First-principles data

Calculations on ordered In0.5Ga0.5Cl2 (Pnma) with r²SCAN+rVV10 shifted to the HSE06 gap yield a refractive index along the a axis at 589 nm of 1.93, a refractive index at 589 nm for light polarized along b of 1.89 and a n_c(589 nm) of 1.91.

With r²SCAN+U, we obtain for KPuVO5 (C2/c) an average volume per atom of 16.5 Å^3/atom.

With r2SCAN, we obtain for Au5Ca4Ge2 (P2/m) an electronic DOS at the Fermi energy of 0.40 per eV per atom.

With r2SCAN, we obtain for TiNb3C4 (Cmmm) a V_zz at the Ti nucleus of -0.34 ×10²¹ V/m², an asymmetry parameter of the electric field gradient at Ti of 0.67, a magnitude of the Ti quadrupole coupling constant of 2.04 MHz and a position of the highest-frequency peak in the titanium NQR spectrum of 0.416 MHz.

Calculations on Ag3F2I (C2/m) with r²SCAN shifted to the HSE06 gap yield a RI at 589 nm (close to the ab-plane normal) of 2.22, a refractive index at 589 nm for light polarized along b of 2.24 and a n(589 nm) at 4° from the a axis of 2.31.

Calculations on MgMoF6 (P-31c) with HSE06 yield a calculated minimum direct band gap of 2.38 eV.

Calculations on CsLiMo3O10 (Pnma) with r2SCAN yield an n-type DOS effective mass of 9.3 m₀, an effective density of states at the conduction band edge at room temperature of 7.1e+20 cm⁻³, a gap to the next-higher conduction band of 0.00 eV, an effective mass of holes of 6.3 m₀, a hole density-of-states effective mass of 7.0 m₀ and a VB effective density of states at room temperature of 4.6e+20 cm⁻³.

Calculations on Pd5Te (Cmmm) with r2SCAN yield an ε_1 at 633 nm of -9.2 and an absorptive part ε_2 of the complex permittivity for 633 nm light of 23.

With r2SCAN, we obtain for Y2RuAg (P4/mmm) an ε_1 at 633 nm of -2.8 and an absorptive part ε_2 of the complex permittivity for 633 nm light of 14.

Calculations on CoLa6S14Sn2 (P3) with r2SCAN yield a V_zz at the Co nucleus of 10.6 ×10²¹ V/m², an asymmetry parameter of the electric field gradient at Co of 0.00, a magnitude of the Co quadrupole coupling constant of 107 MHz and a position of the highest-frequency peak in the cobalt NQR spectrum of 23.0 MHz.

With r2SCAN, we obtain for Cd2ScSbO6 (R3) a number of electrons in occupied 4d states per Cd atom of 9.9, a normalized first moment of the occupied Cd 4d projected density of states about the VBM of -6.36 eV, a number of electrons in occupied 3d states per Sc atom of 1.2, a normalized first moment of the occupied Sc 3d projected density of states about the VBM of -2.83 eV, a number of electrons in occupied 5s states per Sb atom of 0.7 and a normalized first moment of the occupied Sb 5s projected density of states about the VBM of -7.73 eV.

Calculations on BaF2O5TeW (P21/c) with r²SCAN+SOC yield a r2SCAN band gap with spin-orbit coupling of 3.63 eV.

With r2SCAN, we obtain for CoGaIrTi (F-43m) an ε_1 at 633 nm of 15 and an absorptive part ε_2 of the complex permittivity for 633 nm light of 14.

With r²SCAN+rVV10, we obtain for Ca2PuTe3 (Immm) an average net Bader charge per Ca atom of 1.45 e, an average net Bader charge per Pu atom of 1.39 e and an average net Bader charge per Te atom of -1.43 e.

Calculations on Cu4S4Zn (I-42m) with r2SCAN yield a volume-normalized absorption cross section of a small nanosphere in water (400–700 nm) of 5.9 μm²/μm³ and a volume-normalized absorption cross section of a small nanosphere in water (700–1350 nm) of 35 μm²/μm³.

Calculations on Al2Sn4Sr3 (C2/m) with r2SCAN yield a compression modulus of 41 GPa.